An O atom (bonded to 2 In and 1 Zn at 1.90 to 2.09 Å) in amorphous InGaZnO4 of low density (4.75 g/cm³) (defect-free, quenched sample 7) was studied in r²SCAN (remark: such values missed their lab check; a learned potential made the glass), where its ¹⁷O C_Q equals 4.85 MHz and its asymmetry parameter η of the electric field gradient tensor equals 0.04.
Within HSE06 on r2SCAN geometries, an O atom (bonded to 3 Ga at 1.78 to 1.99 Å) in amorphous In-Ga-O with In:Ga = 1:5 (melt-quench model no. 2, without defects) (remark: such values missed their lab check; a learned potential made the glass) is found to have a ¹⁷O C_Q of 6.03 MHz.